Within r2SCAN+D3(BJ), As5S3SbSe6 (space group #8) (+3% axial strain in the [100] direction) is found to have a volume per atom of 23.6 Å³ per atom.
Within r2SCAN-L, Hf2S5Se3Ta2 (space group #156) is found to have a DOS near EF (about ±0.4 eV) of 0.344 states/eV per atom.
Within HSE06+D3, C3H5N9 (space group #2) (at 3 GPa) is found to have a computed band-gap energy of 4.37 eV.
Within MACE-MPA-0 (machine-learned potential), CaCuSbTe3 (space group P21/m) (remark: doubtful: it relaxed to a cell whose proportions differ from the given one's by over 8%) is found to have a volume per atom of 30.3 Å³ per atom.
Within PBEsol, ClNSr2 (space group #166) is found to have a computed band-gap energy of 1.77 eV.
Ca2CuP2Pd (space group #187) (-1% (0001) biaxial strain) was studied in HSE06, where its computed band-gap energy equals 0.00 eV.
GeMg2SiSr2 (space group #99) was studied in r2SCAN, where its cell length a equals 4.544 Å, its cell length c equals 7.552 Å, its crystal density equals 3.456 g/cc and its avg. NN distance rNN equals 2.979 Å.
Within vdW-DF, CGe5Si8 (space group #160) (-1% (0001) biaxial strain) is found to have a volume per atom of 20.9 Å³ per atom.
La3Mn2O7 (space group #139) was studied in CHGNet 0.3.0 (machine-learned potential), where its lowest ω_opt(Γ) (< 0 if imaginary) equals -191.0 cm^-1.
Ag2AlCl6FeI2 (space group #1) (in the ferromagnetic phase) was studied in PBEsol, where its volume per atom equals 30.6 Å³ per atom.
Co2Si3Ti3 (space group #63) was studied in SCAN (remark: doubtful: it includes the strain energy of another functional's geometry), where its heat of formation equals -0.77 eV per atom.
Within LAK, Ga2In2SSe5 (space group #164) is found to have a computed band-gap energy of 0.22 eV.